{"compound": "monoclinic gallium oxide", "system": "nearest-neighbor F_O–Hᵢ pair, C1-symmetric defect at the 3-fold O site, q = 0", "method": "r2SCAN", "bond length H-Ga (the shortest at the defect) [Å]": 1.609, "bond length F-Ga (the shortest at the defect) [Å]": 1.948, "net spin moment [μB]": 0}